Computed values

Crystal	Case	Theory	Remark	Result
As dangling bond backed by one As atom, one Ga atom and one In atom near the Al₂O₃ interface with the As-terminated (001) face of In₀.₅Ga₀.₅As	1.4 Å into the In0.5Ga0.5As from interface 2, the lower As-terminated (001) face of In0.5Ga0.5As against Al2O3, total charge 0, reaction: As• + NH3 → As-NH2 + H	hybrid DFT (HSE06)	one path at one site in one model; the bonds that change differ from those named; the released atom ends up bonded, not free; not checked against measurements	energy barrier from the initial state to the transition state 0.96 eV
a Si dangling bond (backed by three Si) near the interface of HfO2 on Si(001)	0.7 Å into the Si from interface 2, the lower (001) face of Si against HfO2, total charge 0, reaction: Si• + HCl → Si-Cl + H	LC-ωPBE	one path at one site in one model; the bonds that change differ from those named; the released atom ends up bonded, not free; an end point may not be fully relaxed; not checked against measurements	energy barrier from the initial state to the transition state 0.22 eV
a regular O atom near the interface of amorphous Al2O3 on ZnO(11-20)	1.3 Å into the amorphous Al2O3 from interface 2, total charge +1, reaction: O-H → H on another O, sought towards the channel's middle	DFT (r2SCAN)	one path at one site in one model; the reactants have a lower arrangement; not checked against measurements	energy barrier from the initial state to the transition state 0.05 eV; EFS − EIS -0.49 eV
an O vacancy near the interface of amorphous Al2O3 on amorphous In3GaZn2O8	5.2 Å into the amorphous Al2O3 from interface 1, total charge +2, reaction: H in the O vacancy + H on a nearby anion → the vacancy + H2	DFT (r2SCAN)	one path at one site in one model; may include a change elsewhere in the stack; not checked against measurements	energy barrier from the initial state to the transition state 2.44 eV; reverse activation energy 1.13 eV; EFS − EIS 1.31 eV